Computed values

According to r2SCAN, orthorhombic yttrium indium oxide (ε_biax = +3% in the (001) plane) has a calculated Eg^dir of 3.187 eV.

At the r2SCAN level, ordered In0.5Al0.5N in P3m1 (uniaxial [0001] strain of +1.5%) shows a calculated Eg^dir of 0.906 eV. Experimentally, In0.5Al0.5N (alloy, wurtzite, P63mc) has an optical gap of 2.56 eV (film, sputtered on sapphire, degenerate n-type 10^20-10^21 cm-3, Burstein-Moss shifted).

According to TASK, LaLi2AgP2 in P-3m1 has a calculated Eg^dir of 1.126 eV.

According to LDA, WPtCaO6 in P312 has a calculated Eg^dir of 2.023 eV.

At the PBEsol+D3(BJ) level, ordered In0.5Ga0.25Al0.25P in Pm shows a calculated Eg^dir of 0.953 eV.

At the HSE06 level, Li2CaCd2Te4 in C2/m shows a calculated Eg^dir of 2.287 eV and a hole effective mass (harmonic mean over directions) of 0.439 mₑ.

According to evGW0@r2SCAN, LaSeCl in Pnma has a calculated Eg^dir of 2.870 eV.

According to v2-sregTM, TlScLi2S2Se2 in P1 has a calculated Eg^dir of 2.128 eV.

At the HSE06 level, AlFe4VSi2 in R-3m shows a calculated Eg^dir of 1.730 eV.

According to vdW-DF2, PbZr2GeS6Se2 in Cm (at 3 GPa) has a calculated Eg^dir of 0.668 eV.

According to TM, Zn2Cd3MgSe6 in P3m1 (ε_biax = +2.4% in the (11-20) plane) has a calculated Eg^dir of 0.836 eV.

At the HSE12 level, ordered In0.25Al0.75N in Amm2 (ε_biax = +3% in the (001) plane) shows a calculated Eg^dir of 3.526 eV.

According to GW (G₀W₀@PBE), PtK2S2 in Cmc2_1 (at 3 GPa) has a calculated Eg^dir of 3.126 eV.

At the EV93 level, Al2BP3 in P3m1 (uniaxial [0001] strain of +3%) shows a calculated Eg^dir of 1.529 eV.

According to vdW-DF-C09, Li2O (lithia) in P4_2/mnm (uniaxial [100] strain of +1.5%) has a calculated Eg^dir of 3.329 eV.

At the evGW0@PBEsol level, Li2ClI in I-42d shows a calculated Eg^dir of 6.819 eV.